* amorphous-phase InGaZnO4, Ga atom (neighbours O at 1.79, 1.85, 1.86 and 1.89 Å; nearest metal Zn at 2.83 Å; 3.77 Å from the defect) at interstitial H (charge +1; as a hydroxyl; nearest metals Ga at 2.4 Å, Zn at 2.4 Å, Zn at 2.5 Å, Zn at 2.8 Å and Ga at 2.9 Å): HSE06 on r2SCAN geometries (remark: such values missed their lab check; a learned potential made the glass) ⁷¹Ga quadrupolar coupling constant C_Q -17.4 MHz, quadrupolar asymmetry 0.37